Calculated properties

alpha-SnSe (Pnma, orthorhombic) was studied in LDA, where its calculated energy band gap equals 0.4 eV. As measured, it has a band gap of 0.86 eV (α). CdSnSSe (Pmm2, orthorhombic) (at 8 GPa) was studied in LDA, where its calculated energy band gap equals 0.0 eV. Ni5InAs (P4/mmm, tetragonal) was studied in LAK, where its calculated energy band gap equals 0.0 eV. Within RS-DDH, C10H24As2O4 (C2/m, monoclinic) is found to have a calculated energy band gap of 6.3 eV. Ga3AlNP3 (Amm2, orthorhombic) was studied in GAM (remark: doubtful: the gap is so narrow that the bands may be crossed or inverted), where its calculated energy band gap equals 0.1 eV. Within PBEsol, BaNiCl6 (R-3m, rhombohedral) is found to have a calculated energy band gap of 0.0 eV. ordered In0.8Al0.2P0.6As0.4 (I-4m2, tetragonal) (on the lattice of In4AlP3Sb2) was studied in r2SCAN, where its calculated energy band gap equals 0.5 eV. Within HSE06, Ta (Fm-3m) is found to have a calculated energy band gap of 0.0 eV. Experiment gives Ta (phase not stated) a band gap of 0 eV (a metal, no gap). Mn2SnPb3 (Fmm2, orthorhombic) (+2.4% biaxial strain in the (001) plane, other dimensions held) was studied in r2SCAN, where its calculated energy band gap equals 0.0 eV. C4H3N3 (Pc, monoclinic) (at 1.5 GPa) was studied in rVV10, where its calculated energy band gap equals 4.0 eV. CuInSnTeSe3 (P1) (+2.4% uniaxial strain along [010]) was studied in r2SCAN, where its calculated energy band gap equals 0.6 eV. Within LDA, V2MoTiN4 (P-6m2, hexagonal) is found to have a calculated energy band gap of 0.0 eV.